crystal & symmetry & case & method & remark & frequency of the lowest Γ-point optical mode (negative values denote imaginary frequencies) [cm⁻¹] \\
\hline
MoPbF6 & #166 & at the lattice parameters of BaMoF6 & PBEsol & - & 62.11 \\
GaNi2Mg & #123 & at the lattice parameters of MgPd2Ga & PBEsol & - & 80.67 \\
GaTiB & #187 & +1% biaxial strain parallel to (0001) & MACE-MPA-0 (machine-learned potential) & - & 147.0 \\
GaCaSr2N3 & #123 & shear strain of +3.6% between the [110] and [001] directions & r2SCAN & doubtful & 42.79 \\